DFT results

[DFT (LDA)] In6TeS5, sheet (remark: doubtful: it includes the strain energy of another functional's geometry): heat of formation = -0.5 eV per atom
[MACE-MPA-0+D3(BJ) (machine-learned potential)] Sb2SSeTe (space group No. 160), sheet, 1 layer: heat of formation = -0.2 eV per atom
[DFT-PBEsol] Sn2GeSi (space group No. 156): heat of formation = 0.2 eV per atom
[r²SCAN+D3(BJ)] WMoS2Te2 (space group No. 8), sheet, 1 layer: heat of formation = -0.5 eV per atom
[MACE-MPA-0 (machine-learned potential)] TiNb (space group I41/amd): heat of formation = 0.0 eV per atom
[SevenNet-l3i5 (machine-learned potential)] Cs2SiF6 (cesium hexafluorosilicate) (space group No. 225): heat of formation = -3.2 eV per atom; vs observed: formation enthalpy -2801 kJ/mol, or -3.226 eV/atom (298 K)
[DFT-PBE] TaNb2CN2 (space group No. 71): heat of formation = -0.9 eV per atom
[PET-MAD-S 1.6 (machine-learned potential)] AlIn3P2Sb2 (space group Fmm2): heat of formation = -0.3 eV per atom
[DFT-PBE] Ta2MoCo9 (space group No. 160) (remark: doubtful: it includes the strain energy of another functional's geometry): heat of formation = -0.1 eV per atom
[DFT (LDA)] Si3Ge2C7 (space group No. 8) (remark: doubtful: it includes the strain energy of another functional's geometry): heat of formation = 0.6 eV per atom
[BLYP] FeCoPt2 (space group No. 47) (remark: doubtful: it includes the strain energy of another functional's geometry): heat of formation = -0.1 eV per atom
[PET-OMat-S (machine-learned potential)] KMgSb (space group P4/nmm): heat of formation = -0.6 eV per atom